Calculated properties

* SrTiO3 (P4mm): DFT (PBE) lattice constant a 3.933 Å, lattice constant c 3.983 Å
* Mo (Im-3m), (111) surface, 4.5 Å film: DFT (PBEsol) surface energy 3.33 J/m²; vs experiment: Mo (Im-3m): mean surface energy 1.96 J/m² (solid at melting point)
* ordered Zn<sub>0.5</sub>Cd<sub>0.5</sub>Te (I-42d), (1 1 0) face, 8.9 Å thick film: PBE0@PBE ionization energy 6.08 eV
* BaLi2GeS4 (I-42m), (100) surface, 6.7 Å film: DFT (PBE) surface energy 0.38 J/m²